{"compound": "the gas-phase ligand exchange TaI5 + AlCl3 → TaClI4 + AlCl2I", "method": "collision-limit rate theory on CCSD(T)//ωB97X-D3(BJ)", "remark": "not checked against measurements; no saddle was found, and the real rate may be far lower", "log10 of an upper bound on the rate constant in cm³ molecule⁻¹ s⁻¹ (100 °C, high-pressure limit)": -9.8, "log10 of an upper bound on the rate constant in cm³ molecule⁻¹ s⁻¹ (200 °C, high-pressure limit)": -9.7, "log10 of an upper bound on the rate constant in cm³ molecule⁻¹ s⁻¹ (300 °C, high-pressure limit)": -9.7, "log10 of an upper bound on the rate constant in cm³ molecule⁻¹ s⁻¹ (400 °C, high-pressure limit)": -9.6}
{"compound": "vapor-phase ligand metathesis of Ga(CH3)3 with AlCl3 giving Ga(CH3)2Cl and Al(CH3)Cl2", "method": "collision theory for hard spheres 5 Å across", "remark": "not checked against measurements; no saddle was found, and the real rate may be far lower", "log10 of an upper bound on the rate constant in cm³ molecule⁻¹ s⁻¹ (100 °C, high-pressure limit)": -9.6, "log10 of an upper bound on the rate constant in cm³ molecule⁻¹ s⁻¹ (200 °C, high-pressure limit)": -9.5, "log10 of an upper bound on the rate constant in cm³ molecule⁻¹ s⁻¹ (300 °C, high-pressure limit)": -9.5, "log10 of an upper bound on the rate constant in cm³ molecule⁻¹ s⁻¹ (400 °C, high-pressure limit)": -9.4}
{"compound": "gas-phase conversion of ScCl3 to Sc(SiCl3)Cl2 via silylation by SiHCl3 with release of HCl", "method": "collision-limit rate theory on PBE0-D3(BJ)//ωB97X-D3(BJ)", "remark": "not checked against measurements; no saddle was found, and the real rate may be far lower; a second search found a slower path, over a saddle", "log10 of an upper bound on the rate constant in cm³ molecule⁻¹ s⁻¹ (100 °C, high-pressure limit)": -29.4, "log10 of an upper bound on the rate constant in cm³ molecule⁻¹ s⁻¹ (200 °C, high-pressure limit)": -25.3, "log10 of an upper bound on the rate constant in cm³ molecule⁻¹ s⁻¹ (300 °C, high-pressure limit)": -22.6, "log10 of an upper bound on the rate constant in cm³ molecule⁻¹ s⁻¹ (400 °C, high-pressure limit)": -20.7}
{"compound": "the gas-phase protolysis AlCl3 + N2H4 → Al(NH2NH)Cl2 + HCl", "method": "collision-limit rate theory on r²SCAN-D4//ωB97X-D3(BJ)", "remark": "the same calculation in ωB97M-V missed its lab check on rates; no saddle was found, and the real rate may be far lower; the pair may be trapped as a complex; a second search found a slower path, over a saddle", "log10 of an upper bound on the rate constant in cm³ molecule⁻¹ s⁻¹ (100 °C, high-pressure limit)": -15.1, "log10 of an upper bound on the rate constant in cm³ molecule⁻¹ s⁻¹ (200 °C, high-pressure limit)": -13.9, "log10 of an upper bound on the rate constant in cm³ molecule⁻¹ s⁻¹ (300 °C, high-pressure limit)": -13.1, "log10 of an upper bound on the rate constant in cm³ molecule⁻¹ s⁻¹ (400 °C, high-pressure limit)": -12.5}
{"compound": "protolytic cleavage of a ligand from ScCl3 by HN(CH3)2 yielding Sc(N(CH3)2)Cl2 and HCl in the gas phase", "method": "collision-limit rate theory on r²SCAN-D4//ωB97X-D3(BJ)", "remark": "the same calculation in ωB97M-V missed its lab check on rates; no saddle was found, and the real rate may be far lower; the pair may be trapped as a complex", "log10 of an upper bound on the rate constant in cm³ molecule⁻¹ s⁻¹ (100 °C, high-pressure limit)": -21.2, "log10 of an upper bound on the rate constant in cm³ molecule⁻¹ s⁻¹ (200 °C, high-pressure limit)": -18.9, "log10 of an upper bound on the rate constant in cm³ molecule⁻¹ s⁻¹ (300 °C, high-pressure limit)": -17.3, "log10 of an upper bound on the rate constant in cm³ molecule⁻¹ s⁻¹ (400 °C, high-pressure limit)": -16.2}
{"compound": "reaction of AlF3 with N2H4 to form Al(NH2NH)F2 and HF in the gas phase", "method": "collision-limit rate theory on PW6B95-D3(BJ)//ωB97X-D3(BJ)", "remark": "the same calculation in ωB97M-V missed its lab check on rates; no saddle was found, and the real rate may be far lower; the pair may be trapped as a complex", "log10 of an upper bound on the rate constant in cm³ molecule⁻¹ s⁻¹ (100 °C, high-pressure limit)": -18.5, "log10 of an upper bound on the rate constant in cm³ molecule⁻¹ s⁻¹ (200 °C, high-pressure limit)": -16.6, "log10 of an upper bound on the rate constant in cm³ molecule⁻¹ s⁻¹ (300 °C, high-pressure limit)": -15.3, "log10 of an upper bound on the rate constant in cm³ molecule⁻¹ s⁻¹ (400 °C, high-pressure limit)": -14.3}
{"compound": "vapor-phase ligand metathesis of ZnCl2 with BH3 giving ZnHCl and BH2Cl", "method": "collision-limit rate theory on r²SCAN-D4//ωB97X-D3(BJ)", "remark": "not checked against measurements; no saddle was found, and the real rate may be far lower", "log10 of an upper bound on the rate constant in cm³ molecule⁻¹ s⁻¹ (100 °C, high-pressure limit)": -9.6, "log10 of an upper bound on the rate constant in cm³ molecule⁻¹ s⁻¹ (200 °C, high-pressure limit)": -9.4, "log10 of an upper bound on the rate constant in cm³ molecule⁻¹ s⁻¹ (300 °C, high-pressure limit)": -9.3, "log10 of an upper bound on the rate constant in cm³ molecule⁻¹ s⁻¹ (400 °C, high-pressure limit)": -9.3}
{"compound": "vapor-phase ligand metathesis of TaI5 with BH3 giving TaHI4 and BH2I", "method": "collision-limit rate theory on PW6B95-D3(BJ)//ωB97X-D3(BJ)", "remark": "not checked against measurements; no saddle was found, and the real rate may be far lower; one step's saddle wasn't found in DFT", "log10 of an upper bound on the rate constant in cm³ molecule⁻¹ s⁻¹ (100 °C, high-pressure limit)": -12.3, "log10 of an upper bound on the rate constant in cm³ molecule⁻¹ s⁻¹ (200 °C, high-pressure limit)": -11.3, "log10 of an upper bound on the rate constant in cm³ molecule⁻¹ s⁻¹ (300 °C, high-pressure limit)": -10.7, "log10 of an upper bound on the rate constant in cm³ molecule⁻¹ s⁻¹ (400 °C, high-pressure limit)": -10.2}
{"compound": "vapor-phase ligand metathesis of TaBr5 with AlCl3 giving TaBr4Cl and AlBrCl2", "method": "collision-limit rate theory on r²SCAN-D4//ωB97X-D3(BJ)", "remark": "not checked against measurements; no saddle was found, and the real rate may be far lower", "log10 of an upper bound on the rate constant in cm³ molecule⁻¹ s⁻¹ (100 °C, high-pressure limit)": -9.7, "log10 of an upper bound on the rate constant in cm³ molecule⁻¹ s⁻¹ (200 °C, high-pressure limit)": -9.7, "log10 of an upper bound on the rate constant in cm³ molecule⁻¹ s⁻¹ (300 °C, high-pressure limit)": -9.6, "log10 of an upper bound on the rate constant in cm³ molecule⁻¹ s⁻¹ (400 °C, high-pressure limit)": -9.6}
{"compound": "gas-phase abstraction Pt(CH3)2(cod) + Cl → Pt(cyclo[CH2CH2CHCHCH2CHCHCH])(CH3)2 + HCl", "system": "cod: 1,5-cyclooctadiene", "method": "collision theory for hard spheres 5 Å across", "remark": "not checked against measurements; no saddle was found, and the real rate may be far lower", "log10 of an upper bound on the rate constant in cm³ molecule⁻¹ s⁻¹ (100 °C, high-pressure limit)": -9.4, "log10 of an upper bound on the rate constant in cm³ molecule⁻¹ s⁻¹ (200 °C, high-pressure limit)": -9.4, "log10 of an upper bound on the rate constant in cm³ molecule⁻¹ s⁻¹ (300 °C, high-pressure limit)": -9.3, "log10 of an upper bound on the rate constant in cm³ molecule⁻¹ s⁻¹ (400 °C, high-pressure limit)": -9.3}
{"compound": "the gas-phase insertion MoOCl4 + SiH2 → MoO(SiH2Cl)Cl3", "method": "collision theory for hard spheres 5 Å across", "remark": "not checked against measurements; no saddle was found, and the real rate may be far lower; may be far slower at low pressure", "log10 of an upper bound on the rate constant in cm³ molecule⁻¹ s⁻¹ (100 °C, high-pressure limit)": -9.4, "log10 of an upper bound on the rate constant in cm³ molecule⁻¹ s⁻¹ (200 °C, high-pressure limit)": -9.3, "log10 of an upper bound on the rate constant in cm³ molecule⁻¹ s⁻¹ (300 °C, high-pressure limit)": -9.3, "log10 of an upper bound on the rate constant in cm³ molecule⁻¹ s⁻¹ (400 °C, high-pressure limit)": -9.2}
{"compound": "vapor-phase ligand metathesis of ZrCl4 with BH3 giving ZrHCl3 and BH2Cl", "method": "collision-limit rate theory on CCSD(T)//ωB97X-D3(BJ)", "remark": "not checked against measurements; no saddle was found, and the real rate may be far lower", "log10 of an upper bound on the rate constant in cm³ molecule⁻¹ s⁻¹ (100 °C, high-pressure limit)": -22.5, "log10 of an upper bound on the rate constant in cm³ molecule⁻¹ s⁻¹ (200 °C, high-pressure limit)": -19.4, "log10 of an upper bound on the rate constant in cm³ molecule⁻¹ s⁻¹ (300 °C, high-pressure limit)": -17.3, "log10 of an upper bound on the rate constant in cm³ molecule⁻¹ s⁻¹ (400 °C, high-pressure limit)": -15.9}
{"compound": "the gas-phase ligand exchange SnCl2 + Zn(C2H5)2 → Sn(C2H5)Cl + Zn(C2H5)Cl", "method": "collision-limit rate theory on ωB97M-V//ωB97X-D3(BJ)", "remark": "not checked against measurements; no saddle was found, and the real rate may be far lower", "log10 of an upper bound on the rate constant in cm³ molecule⁻¹ s⁻¹ (100 °C, high-pressure limit)": -9.6, "log10 of an upper bound on the rate constant in cm³ molecule⁻¹ s⁻¹ (200 °C, high-pressure limit)": -9.6, "log10 of an upper bound on the rate constant in cm³ molecule⁻¹ s⁻¹ (300 °C, high-pressure limit)": -9.5, "log10 of an upper bound on the rate constant in cm³ molecule⁻¹ s⁻¹ (400 °C, high-pressure limit)": -9.5}
{"compound": "reaction of NiCl2 with CH3OH to form Ni(CH3O)Cl and HCl in the gas phase", "method": "collision-limit rate theory on CCSD(T)//ωB97X-D3(BJ)", "remark": "the same calculation in ωB97M-V missed its lab check on rates; no saddle was found, and the real rate may be far lower; a large T1 diagnostic", "log10 of an upper bound on the rate constant in cm³ molecule⁻¹ s⁻¹ (100 °C, high-pressure limit)": -16.1, "log10 of an upper bound on the rate constant in cm³ molecule⁻¹ s⁻¹ (200 °C, high-pressure limit)": -14.5, "log10 of an upper bound on the rate constant in cm³ molecule⁻¹ s⁻¹ (300 °C, high-pressure limit)": -13.5, "log10 of an upper bound on the rate constant in cm³ molecule⁻¹ s⁻¹ (400 °C, high-pressure limit)": -12.8}
{"compound": "gas-phase conversion of ScCl3 to Sc(SiHCl2)Cl2 via silylation by SiH2Cl2 with release of HCl", "method": "collision-limit rate theory on ωB97M-V//ωB97X-D3(BJ)", "remark": "not checked against measurements; no saddle was found, and the real rate may be far lower; a second search found a slower path, over a saddle", "log10 of an upper bound on the rate constant in cm³ molecule⁻¹ s⁻¹ (100 °C, high-pressure limit)": -30.9, "log10 of an upper bound on the rate constant in cm³ molecule⁻¹ s⁻¹ (200 °C, high-pressure limit)": -26.4, "log10 of an upper bound on the rate constant in cm³ molecule⁻¹ s⁻¹ (300 °C, high-pressure limit)": -23.5, "log10 of an upper bound on the rate constant in cm³ molecule⁻¹ s⁻¹ (400 °C, high-pressure limit)": -21.4}
{"compound": "reaction of ZnCl2 with CH3OH to form Zn(CH3O)Cl and HCl in the gas phase", "method": "collision-limit rate theory on ωB97M-V//ωB97X-D3(BJ)", "remark": "this method missed its lab check on rates; no saddle was found, and the real rate may be far lower", "log10 of an upper bound on the rate constant in cm³ molecule⁻¹ s⁻¹ (100 °C, high-pressure limit)": -22.4, "log10 of an upper bound on the rate constant in cm³ molecule⁻¹ s⁻¹ (200 °C, high-pressure limit)": -19.6, "log10 of an upper bound on the rate constant in cm³ molecule⁻¹ s⁻¹ (300 °C, high-pressure limit)": -17.7, "log10 of an upper bound on the rate constant in cm³ molecule⁻¹ s⁻¹ (400 °C, high-pressure limit)": -16.4}
{"compound": "gas-phase oxidative addition IrCp(CO) + SiH4 → IrH(SiH3)Cp(CO)", "method": "collision theory for hard spheres 5 Å across", "remark": "not checked against measurements; no saddle was found, and the real rate may be far lower; one step's saddle wasn't found in DFT; needs a change of spin, so may be far slower; may be far slower at low pressure", "log10 of an upper bound on the rate constant in cm³ molecule⁻¹ s⁻¹ (100 °C, singlet path, high-pressure limit)": -9.4, "log10 of an upper bound on the rate constant in cm³ molecule⁻¹ s⁻¹ (200 °C, singlet path, high-pressure limit)": -9.3, "log10 of an upper bound on the rate constant in cm³ molecule⁻¹ s⁻¹ (300 °C, singlet path, high-pressure limit)": -9.3, "log10 of an upper bound on the rate constant in cm³ molecule⁻¹ s⁻¹ (400 °C, singlet path, high-pressure limit)": -9.3}
{"compound": "vapor-phase ligand metathesis of BF3 with AlCl3 giving BClF2 and AlCl2F", "method": "collision-limit rate theory on PBE0-D3(BJ)//ωB97X-D3(BJ)", "remark": "not checked against measurements; no saddle was found, and the real rate may be far lower", "log10 of an upper bound on the rate constant in cm³ molecule⁻¹ s⁻¹ (100 °C, high-pressure limit)": -14.5, "log10 of an upper bound on the rate constant in cm³ molecule⁻¹ s⁻¹ (200 °C, high-pressure limit)": -13.2, "log10 of an upper bound on the rate constant in cm³ molecule⁻¹ s⁻¹ (300 °C, high-pressure limit)": -12.3, "log10 of an upper bound on the rate constant in cm³ molecule⁻¹ s⁻¹ (400 °C, high-pressure limit)": -11.7}
{"compound": "vapor-phase ligand metathesis of Ir(CH2CHCH2)(CO)3 with AlCl3 giving IrCl(CO)3 and Al(CH2CHCH2)Cl2", "method": "collision-limit rate theory on r²SCAN-D4//ωB97X-D3(BJ)", "remark": "not checked against measurements; no saddle was found, and the real rate may be far lower; one step's saddle wasn't found in DFT", "log10 of an upper bound on the rate constant in cm³ molecule⁻¹ s⁻¹ (100 °C, high-pressure limit)": -19.4, "log10 of an upper bound on the rate constant in cm³ molecule⁻¹ s⁻¹ (200 °C, high-pressure limit)": -16.9, "log10 of an upper bound on the rate constant in cm³ molecule⁻¹ s⁻¹ (300 °C, high-pressure limit)": -15.3, "log10 of an upper bound on the rate constant in cm³ molecule⁻¹ s⁻¹ (400 °C, high-pressure limit)": -14.2}
{"compound": "gas-phase ligand exchange CuCl + SiH3N(CH3)2 → Cu(N(CH3)2) + SiH3Cl", "method": "collision-limit rate theory on PW6B95-D3(BJ)//ωB97X-D3(BJ)", "remark": "not checked against measurements; no saddle was found, and the real rate may be far lower; the pair may be trapped as a complex", "log10 of an upper bound on the rate constant in cm³ molecule⁻¹ s⁻¹ (100 °C, high-pressure limit)": -24.1, "log10 of an upper bound on the rate constant in cm³ molecule⁻¹ s⁻¹ (200 °C, high-pressure limit)": -20.9, "log10 of an upper bound on the rate constant in cm³ molecule⁻¹ s⁻¹ (300 °C, high-pressure limit)": -18.8, "log10 of an upper bound on the rate constant in cm³ molecule⁻¹ s⁻¹ (400 °C, high-pressure limit)": -17.4}
{"compound": "vapor-phase ligand metathesis of TaF5 with Zn(C2H5)2 giving Ta(C2H5)F4 and Zn(C2H5)F", "method": "collision-limit rate theory on CCSD(T)//ωB97X-D3(BJ)", "remark": "not checked against measurements; no saddle was found, and the real rate may be far lower", "log10 of an upper bound on the rate constant in cm³ molecule⁻¹ s⁻¹ (100 °C, high-pressure limit)": -16.0, "log10 of an upper bound on the rate constant in cm³ molecule⁻¹ s⁻¹ (200 °C, high-pressure limit)": -14.5, "log10 of an upper bound on the rate constant in cm³ molecule⁻¹ s⁻¹ (300 °C, high-pressure limit)": -13.5, "log10 of an upper bound on the rate constant in cm³ molecule⁻¹ s⁻¹ (400 °C, high-pressure limit)": -12.8}
{"compound": "vapor-phase ligand metathesis of YCl3 with Al(CH3)3 giving Y(CH3)Cl2 and Al(CH3)2Cl", "method": "collision-limit rate theory on CCSD(T)//ωB97X-D3(BJ)", "remark": "not checked against measurements; no saddle was found, and the real rate may be far lower; the pair may be trapped as a complex", "log10 of an upper bound on the rate constant in cm³ molecule⁻¹ s⁻¹ (100 °C, high-pressure limit)": -17.0, "log10 of an upper bound on the rate constant in cm³ molecule⁻¹ s⁻¹ (200 °C, high-pressure limit)": -15.0, "log10 of an upper bound on the rate constant in cm³ molecule⁻¹ s⁻¹ (300 °C, high-pressure limit)": -13.7, "log10 of an upper bound on the rate constant in cm³ molecule⁻¹ s⁻¹ (400 °C, high-pressure limit)": -12.8}
{"compound": "vapor-phase ligand metathesis of AlF3 with AlI3 giving AlF2I and AlFI2", "method": "collision-limit rate theory on r²SCAN-D4//ωB97X-D3(BJ)", "remark": "not checked against measurements; no saddle was found, and the real rate may be far lower; the pair may be trapped as a complex", "log10 of an upper bound on the rate constant in cm³ molecule⁻¹ s⁻¹ (100 °C, high-pressure limit)": -9.6, "log10 of an upper bound on the rate constant in cm³ molecule⁻¹ s⁻¹ (200 °C, high-pressure limit)": -9.6, "log10 of an upper bound on the rate constant in cm³ molecule⁻¹ s⁻¹ (300 °C, high-pressure limit)": -9.5, "log10 of an upper bound on the rate constant in cm³ molecule⁻¹ s⁻¹ (400 °C, high-pressure limit)": -9.5}
{"compound": "vapor-phase ligand metathesis of MoCl4 with BH3 giving MoHCl3 and BH2Cl", "method": "collision-limit rate theory on CCSD(T)//ωB97X-D3(BJ)", "remark": "not checked against measurements; no saddle was found, and the real rate may be far lower", "log10 of an upper bound on the rate constant in cm³ molecule⁻¹ s⁻¹ (100 °C, high-pressure limit)": -9.3, "log10 of an upper bound on the rate constant in cm³ molecule⁻¹ s⁻¹ (200 °C, high-pressure limit)": -9.2, "log10 of an upper bound on the rate constant in cm³ molecule⁻¹ s⁻¹ (300 °C, high-pressure limit)": -9.2, "log10 of an upper bound on the rate constant in cm³ molecule⁻¹ s⁻¹ (400 °C, high-pressure limit)": -9.1}